Calculated properties

Crystal, System, Method, Internuclear distance of the scissile Ti–O bond to the leaving group [angstrom]
INT2 for Ti–O bond cleavage in Ti(OH)3-OTi(OH)3 (TiO2 cluster model) by aqueous H2PO4⁻, "3 further explicit waters, etchant at 1 mol/L, a path on which the metal first binds the new group; at this point: with the bond whole and a new group other than water on the metal", B3LYP-D4/C-PCM, 1.842